{"compound": "reaction of the SiO₂ model cluster Si(OH)F₂-OSiH₃ with OH⁻ and N(CH₃)₄⁺ in water that breaks the Si–O bond", "system": "3 more waters included explicitly, 1 mol dm⁻³ etchant with its components already associated, proceeds associatively", "method": "LC-ωPBE-D3(BJ)/SMD//B3LYP-D4", "remark": "this method missed its lab check; the change with temperature is unreliable", "log10 of the reaction rate per bond in 1/s from the Eyring equation at 80 °C with the preassociated etchant complex at 1 M": 3.8}
{"compound": "HF-induced splitting of Si(NH₂)₃-N(CH₃)₂ (SiCN model cluster) at its Si–N bond under aqueous conditions", "system": "3 extra explicit H2O, [etchant] = 1 M, associative pathway", "method": "LC-ωPBE-D3(BJ)/SMD//B3LYP-D4", "remark": "this method missed its lab check; the change with temperature is unreliable; ωB97M-V's Si-N barriers are far below those from measured etch rates", "base-10 logarithm of the per-bond Eyring rate in s⁻¹ at 80 °C and an etchant concentration of 1 mol L⁻¹": 8.7}
{"compound": "Si-H oxidation in Si(GeH₃)₃-H (SiGe model cluster) by CH3COOOH(aq)", "system": "one-step oxidation pathway at c_etchant = 1 M, model with 3 additional explicit H₂O", "method": "ωB97M-V/C-PCM//B3LYP-D4", "remark": "this method missed its lab check; the change with temperature is unreliable; B3LYP-D4 and ωB97M-V disagree, so the saddle may be misplaced; probably too high, as this functional overestimates saddles with a long O-O bond", "base-10 logarithm of the per-bond Eyring rate in s⁻¹ at 80 °C and an etchant concentration of 1 mol L⁻¹": -11.8}
{"compound": "aqueous cleavage of the Si-O bond of Si(OSi(OH)3)2F-OSi(OH)3 (a cluster model of SiO2) by HF2⁻", "system": "3 extra explicit H2O, [etchant] = 1 M, associative pathway", "method": "ωB97M-V/C-PCM//B3LYP-D4", "remark": "this method missed its lab check; the change with temperature is unreliable", "base-10 logarithm of the per-bond Eyring rate in s⁻¹ at 80 °C and an etchant concentration of 1 mol L⁻¹": 4.1}
{"compound": "reaction of H₃O⁺(aq) with the SiO₂ model cluster Si(OH)₃-OSi(OH)₃ that hydrolyzes the Si–O bond", "system": "2 extra explicit H2O, [etchant] = 1 M, associative pathway", "method": "LC-ωPBE-D3(BJ)/SMD//B3LYP-D4", "remark": "this method missed its lab check; the change with temperature is unreliable; probably too high, as the hydronium must stay beside the bond", "base-10 logarithm of the per-bond Eyring rate in s⁻¹ at 80 °C and an etchant concentration of 1 mol L⁻¹": -1.5, "base-10 logarithm of the per-bond Eyring rate in s⁻¹ at 160 °C and an etchant concentration of 1 mol L⁻¹": -0.5}
{"compound": "Si–Si bond cleavage in the silicon cluster model Si(SiH₃)₂(OH)-SiH₃ by HF and acetic acid in aqueous solution", "system": "3 more waters included explicitly, 1 mol dm⁻³ etchant with its components already associated, proceeds associatively", "method": "r2SCAN-D4/SMD//B3LYP-D4", "remark": "this method missed its lab check; the change with temperature is unreliable", "log10 of the reaction rate per bond in 1/s from the Eyring equation at 80 °C with the preassociated etchant complex at 1 M": -1.7}
{"compound": "aqueous oxidation of the Si-Si bond of SiH3-SiH3 (a cluster model of silicon) by H2O2 with NH3", "system": "multi-step oxidation pathway, 3 extra explicit waters, 1 mol L⁻¹ pre-associated etchant", "method": "DLPNO-CCSD(T)/CBS//B3LYP-D4 plus ωB97M-V/SMD solvation", "remark": "this method missed its lab check; the change with temperature is unreliable", "log10 of the reaction rate per bond in 1/s from the Eyring equation at 80 °C with the preassociated etchant complex at 1 M": -0.5}
{"compound": "aqueous cleavage of the Si-Si bond of SiH(OH)-SiH2 in the ring SiH(OH)(SiH2)3 (a cluster model of amorphous silicon) by F⁻", "system": "3 extra explicit H2O, [etchant] = 1 M, associative pathway", "method": "r2SCAN-D4/SMD//B3LYP-D4", "remark": "this method missed its lab check; the change with temperature is unreliable", "base-10 logarithm of the per-bond Eyring rate in s⁻¹ at 80 °C and an etchant concentration of 1 mol L⁻¹": 6.2}
{"compound": "the aqueous cleavage of the B-F bond of [B(OH)F2-F]⁻ by acid hydrolysis with H3O⁺", "system": "3 further explicit waters, etchant at 1 mol/L, dissociative path", "method": "DLPNO-CCSD(T)/CBS//B3LYP-D4 plus ωB97M-V/SMD solvation", "remark": "this method missed its lab check; the change with temperature is unreliable; rough, as its top isn't a saddle", "base-10 logarithm of the per-bond Eyring rate in s⁻¹ at 80 °C and an etchant concentration of 1 mol L⁻¹": 0.7, "base-10 logarithm of the per-bond Eyring rate in s⁻¹ at 160 °C and an etchant concentration of 1 mol L⁻¹": 1.3}
{"compound": "Si–O bond cleavage in Si(OSiH₃)₂F-OSiH₃ (a cluster model of SiO₂) by H₂PO₄⁻ in aqueous solution", "system": "3 extra explicit H2O, [etchant] = 1 M, associative pathway", "method": "ωB97M-V/C-PCM//B3LYP-D4", "remark": "this method missed its lab check; the change with temperature is unreliable", "base-10 logarithm of the per-bond Eyring rate in s⁻¹ at 80 °C and an etchant concentration of 1 mol L⁻¹": 4.9, "base-10 logarithm of the per-bond Eyring rate in s⁻¹ at 160 °C and an etchant concentration of 1 mol L⁻¹": 4.4}
{"compound": "aqueous-phase reaction of H₃PO₄ with Si(SiH₃)₂(OH)-SiH₃ (Si cluster model) that breaks the Si-Si bond", "system": "direct reaction in 1 M etchant without forming an adduct, 3 extra explicit solvent waters", "method": "PBE0-D3(BJ)/SMD//B3LYP-D4", "remark": "this method missed its lab check; the change with temperature is unreliable", "base-10 logarithm of the per-bond Eyring rate in s⁻¹ at 80 °C and an etchant concentration of 1 mol L⁻¹": -6.8, "base-10 logarithm of the per-bond Eyring rate in s⁻¹ at 160 °C and an etchant concentration of 1 mol L⁻¹": -5.2}
{"compound": "water attack on SiF₃–OB(OH)₂ with Si–O bond rupture in the aqueous phase (molecular model of borosilicate glass)", "system": "pure water, 3 explicit water molecules added, via the associative pathway", "method": "r2SCAN-D4/SMD//B3LYP-D4", "remark": "this method missed its lab check; the change with temperature is unreliable", "log10 of the per-bond transition state theory rate in s⁻¹ at 80 °C in pure H2O": 7.7, "log10 of the per-bond transition state theory rate in s⁻¹ at 160 °C in pure H2O": 7.4}
{"compound": "attack by HF(aq) on the SiON model cluster Si(NH₂)₂(OH)-OSiH₃ with rupture of the Si–O bond", "system": "3 extra explicit H2O, [etchant] = 1 M, associative pathway", "method": "ωB97M-V/C-PCM//B3LYP-D4", "remark": "this method missed its lab check; the change with temperature is unreliable; probably overstates the barrier, as another protonated group would leave first", "base-10 logarithm of the per-bond Eyring rate in s⁻¹ at 80 °C and an etchant concentration of 1 mol L⁻¹": 2.3}
{"compound": "neutral hydrolysis of the Si–H bond of SiGe in aqueous media (cluster model: Si(GeH₃)₂(SiH₃)–H)", "system": "pure water, 3 explicit water molecules added, via the associative pathway", "method": "ωB97M-V/C-PCM//B3LYP-D4", "remark": "this method missed its lab check; the change with temperature is unreliable", "log10 of the per-bond transition state theory rate in s⁻¹ at 80 °C in pure H2O": -10.9, "log10 of the per-bond transition state theory rate in s⁻¹ at 160 °C in pure H2O": -8.1}
{"compound": "aqueous InF₂(H₂O)-OIn(OH)₂(H₂O) + F⁻ reaction (In–O cleavage, In₂O₃ cluster model)", "system": "3 additional explicit water molecules, 1 M etchant, pathway in which the metal first binds the incoming group", "method": "r2SCAN-D4/SMD//B3LYP-D4", "remark": "this method missed its lab check; the change with temperature is unreliable; the metal has fewer neighbors than in many solids, so may react far more easily than its film; the metal may hold too few waters; ωB97M-V's barriers on metals are below measured ones; forms with a further bridge, which can be much lower, were left out", "base-10 logarithm of the per-bond Eyring rate in s⁻¹ at 80 °C and an etchant concentration of 1 mol L⁻¹": 5.1}
{"compound": "cleavage of the B–O bond of [B(OH)₃-OSiH₃]⁻ (a cluster model for borosilicate glass) by OH⁻ in water", "system": "3 more waters included explicitly, 1 mol dm⁻³ etchant, proceeds dissociatively", "method": "DLPNO-CCSD(T)/CBS//B3LYP-D4 plus ωB97M-V/SMD solvation", "remark": "this method missed its lab check; the change with temperature is unreliable; continuum solvation is poor at so high a charge", "base-10 logarithm of the per-bond Eyring rate in s⁻¹ at 80 °C and an etchant concentration of 1 mol L⁻¹": 2.0}
{"compound": "cleavage of the Si–F bond by water, assisted by HF, in the SiH₂(SiH₃)–F cluster model of halogen-etched silicon in aqueous solution", "system": "3 extra explicit H2O, [etchant] = 1 M, associative pathway", "method": "PBE0-D3(BJ)/SMD//B3LYP-D4", "remark": "this method missed its lab check; the change with temperature is unreliable", "base-10 logarithm of the per-bond Eyring rate in s⁻¹ at 80 °C and an etchant concentration of 1 mol L⁻¹": 2.7}
{"compound": "aqueous cleavage of the In-O bond of In(OH)2(H2O)-OGa(OH)2(H2O) (a cluster model of an oxide of In, Ga, Zn or Sn, such as IGZO or ITO) by HF", "system": "3 additional explicit water molecules, 1 M etchant, pathway in which the metal first binds the incoming group", "method": "ωB97M-V/C-PCM//B3LYP-D4", "remark": "this method missed its lab check; the change with temperature is unreliable; the metal has fewer neighbors than in many solids, so may react far more easily than its film; the metal may hold too few waters; ωB97M-V's barriers on metals are below measured ones; forms with a further bridge, which can be much lower, were left out", "base-10 logarithm of the per-bond Eyring rate in s⁻¹ at 80 °C and an etchant concentration of 1 mol L⁻¹": 4.9}
{"compound": "Sn–N bond cleavage in Sn(OH)₃-NHSn(OH)₃ (a cluster model of the oxidized tin nitride surface) by F⁻ in aqueous solution", "system": "3 additional explicit water molecules, 1 M etchant, pathway in which the metal first binds the incoming group", "method": "r2SCAN-D4/SMD//B3LYP-D4", "remark": "this method missed its lab check; the change with temperature is unreliable; the metal has fewer neighbors than in many solids, so may react far more easily than its film; the metal may hold too few waters; ωB97M-V's barriers on metals are below measured ones; forms with a further bridge, which can be much lower, were left out", "base-10 logarithm of the per-bond Eyring rate in s⁻¹ at 80 °C and an etchant concentration of 1 mol L⁻¹": 1.6}
{"compound": "the aqueous cleavage of the Si-C bond of SiF3-CH3 (a cluster model of a low-k organosilicate) by OH⁻", "system": "6 further explicit waters, etchant at 1 mol/L, associative path", "method": "ωB97M-V/C-PCM//B3LYP-D4", "remark": "this method missed its lab check; the change with temperature is unreliable", "base-10 logarithm of the per-bond Eyring rate in s⁻¹ at 80 °C and an etchant concentration of 1 mol L⁻¹": -8.0}
{"compound": "breaking of the Si-Si bond in SiH₂-SiH₂ by HF₂⁻ in water (amorphous silicon modeled as the ring SiH₂(SiH₂)₃)", "system": "3 extra explicit H2O, [etchant] = 1 M, associative pathway", "method": "LC-ωPBE-D3(BJ)/SMD//B3LYP-D4", "remark": "this method missed its lab check; the change with temperature is unreliable", "base-10 logarithm of the per-bond Eyring rate in s⁻¹ at 80 °C and an etchant concentration of 1 mol L⁻¹": 0.9}
{"compound": "the aqueous cleavage of the Si-Si bond of Si(GeH3)2(OH)-SiH3 (a cluster model of SiGe) by HF2⁻", "system": "3 further explicit waters, etchant at 1 mol/L, associative path", "method": "r2SCAN-D4/SMD//B3LYP-D4", "remark": "this method missed its lab check; the change with temperature is unreliable", "base-10 logarithm of the per-bond Eyring rate in s⁻¹ at 80 °C and an etchant concentration of 1 mol L⁻¹": 0.1}
{"compound": "aqueous cleavage of the Zr-O bond of Zr(OH)3-OSi(OH)3 (a cluster model of a silicate of Zr) by acid hydrolysis with H3O⁺", "system": "with 3 extra water molecules treated explicitly, 1 mol L⁻¹ etchant, via hydrolysis", "method": "LC-ωPBE-D3(BJ)/SMD//B3LYP-D4", "remark": "this method missed its lab check; the change with temperature is unreliable; the metal has fewer neighbors than in many solids, so may react far more easily than its film; the metal may hold too few waters; ωB97M-V's barriers on metals are below measured ones; forms with a further bridge, which can be much lower, were left out", "base-10 logarithm of the per-bond Eyring rate in s⁻¹ at 80 °C and an etchant concentration of 1 mol L⁻¹": 3.8, "base-10 logarithm of the per-bond Eyring rate in s⁻¹ at 160 °C and an etchant concentration of 1 mol L⁻¹": 5.3}
{"compound": "aqueous cleavage of the Sn-O bond of Sn(CH3)(OH)2-OSn(OH)2CH3 (a cluster model of a tin-oxo resist) by HF with H3O⁺", "system": "1 M pre-complexed etchant, +3 explicit H2O, new metal-ligand bond forms first", "method": "PBE0-D3(BJ)/SMD//B3LYP-D4", "remark": "this method missed its lab check; the change with temperature is unreliable; the metal has fewer neighbors than in many solids, so may react far more easily than its film; the metal may hold too few waters; ωB97M-V's barriers on metals are below measured ones; forms with a further bridge, which can be much lower, were left out", "log10 of the reaction rate per bond in 1/s from the Eyring equation at 80 °C with the preassociated etchant complex at 1 M": 7.0}
{"compound": "cleavage of the Si-N bond in SiF₃-NHSiH₃ (a Si3N4 model cluster) by aqueous F⁻", "system": "3 extra explicit H2O, [etchant] = 1 M, associative pathway", "method": "LC-ωPBE-D3(BJ)/SMD//B3LYP-D4", "remark": "this method missed its lab check; the change with temperature is unreliable; ωB97M-V's Si-N barriers are far below those from measured etch rates", "base-10 logarithm of the per-bond Eyring rate in s⁻¹ at 80 °C and an etchant concentration of 1 mol L⁻¹": 5.9}
{"compound": "aqueous cleavage of the Si-Ge bond of Si(OSiH3)(GeH3)2-GeH3 (a cluster model of SiGe under its native oxide) by HF", "system": "3 extra explicit H2O, [etchant] = 1 M, associative pathway", "method": "PBE0-D3(BJ)/SMD//B3LYP-D4", "remark": "this method missed its lab check; the change with temperature is unreliable; ωB97M-V's barriers for Ge and SiGe are far above those from measured etch rates", "base-10 logarithm of the per-bond Eyring rate in s⁻¹ at 80 °C and an etchant concentration of 1 mol L⁻¹": -1.3}
{"compound": "aqueous Si(OSiH₃)F₂-OSiH₃ + H₃PO₄ + H₃O⁺ reaction (Si–O cleavage, SiO₂ cluster model)", "system": "3 more waters included explicitly, 1 mol dm⁻³ etchant with its components already associated, proceeds associatively", "method": "LC-ωPBE-D3(BJ)/SMD//B3LYP-D4", "remark": "this method missed its lab check; the change with temperature is unreliable", "log10 of the reaction rate per bond in 1/s from the Eyring equation at 80 °C with the preassociated etchant complex at 1 M": 2.1, "log10 of the reaction rate per bond in 1/s from the Eyring equation at 160 °C with the preassociated etchant complex at 1 M": 2.2}
{"compound": "Si-C cleavage by OH⁻(aq) in Si(OH)₃-CH₂SiH₃ (cluster model for SiC or SiCO)", "system": "2 extra explicit H2O, [etchant] = 1 M, associative pathway", "method": "LC-ωPBE-D3(BJ)/SMD//B3LYP-D4", "remark": "this method missed its lab check; the change with temperature is unreliable", "base-10 logarithm of the per-bond Eyring rate in s⁻¹ at 80 °C and an etchant concentration of 1 mol L⁻¹": -3.4}
{"compound": "aqueous cleavage of the B-O bond of B(OH)2-OPO(OH)2 (a cluster model of borophosphosilicate glass) by HF with H3O⁺", "system": "3 more waters included explicitly, 1 mol dm⁻³ etchant with its components already associated, proceeds associatively", "method": "LC-ωPBE-D3(BJ)/SMD//B3LYP-D4", "remark": "this method missed its lab check; the change with temperature is unreliable", "log10 of the reaction rate per bond in 1/s from the Eyring equation at 80 °C with the preassociated etchant complex at 1 M": 5.9}
{"compound": "the aqueous cleavage of the Ge-O bond of Ge(OH)3-OSiH3 (a cluster model of SiGe's oxide) by H2SO4", "system": "3 further explicit waters, etchant at 1 mol/L, its parts already together, associative path", "method": "PBE0-D3(BJ)/SMD//B3LYP-D4", "remark": "this method missed its lab check; the change with temperature is unreliable", "log10 of the reaction rate per bond in 1/s from the Eyring equation at 80 °C with the preassociated etchant complex at 1 M": 5.2, "log10 of the reaction rate per bond in 1/s from the Eyring equation at 160 °C with the preassociated etchant complex at 1 M": 4.7}
{"compound": "rupture of the Si–N linkage upon H₂F₃⁻ attack on Si(OH)₃–NHSiH₃ (a molecular model of silicon nitride) in aqueous media", "system": "3 extra explicit H2O, [etchant] = 1 M, associative pathway", "method": "r2SCAN-D4/SMD//B3LYP-D4", "remark": "this method missed its lab check; the change with temperature is unreliable; ωB97M-V's Si-N barriers are far below those from measured etch rates", "base-10 logarithm of the per-bond Eyring rate in s⁻¹ at 80 °C and an etchant concentration of 1 mol L⁻¹": 5.0}
{"compound": "H₃O⁺-promoted acid hydrolysis of the Si-Cl bond of the halogen-etched Si model cluster SiH₂(SiH₃)-Cl in water", "system": "3 extra explicit H2O, [etchant] = 1 M, associative pathway", "method": "PBE0-D3(BJ)/SMD//B3LYP-D4", "remark": "this method missed its lab check; the change with temperature is unreliable; probably too high, as the hydronium must stay beside the bond", "base-10 logarithm of the per-bond Eyring rate in s⁻¹ at 80 °C and an etchant concentration of 1 mol L⁻¹": 1.6, "base-10 logarithm of the per-bond Eyring rate in s⁻¹ at 160 °C and an etchant concentration of 1 mol L⁻¹": 1.9}